Task: estimate the r2SCAN with HSE06 band edges result for a F atom occupying an O lattice site in scheelite-type KIO₄ (in equilibrium with the host's decomposition products).
Answer: E_f(q = +1, E_F = E_VBM) -1.53 eV, E_f(q = 0, E_F = E_VBM) 0.85 eV and E_f(q = -1, E_F = E_VBM) 3.52 eV

Q: What does r2SCAN+rVV10 with HSE06 band edges give for a missing Bi atom in Bi₂Ge₂S₅ [P3̄m1] (growth conditions most conducive to defect formation) (remark: further charges may be stable; By its imaginary polar vibration the perfect crystal would distort at 0 K, and these numbers are for the undistorted form)?
A: The E_f(q = +1, E_F = E_VBM) is 1.01 eV and the E_f(q = -3, E_F = E_VBM) is 1.10 eV.